DFT results

| Crystal | Theory | vL (polycrystal) [km/s] | Polycrystalline transverse sound velocity [km/s] | Debye characteristic temperature from elastic data [K] |
|---|---|---|---|---|
| half-Heusler NbIrGe | PET-MAD-S 1.6 (machine-learned potential) | 4.991 | 2.682 | 339.4 |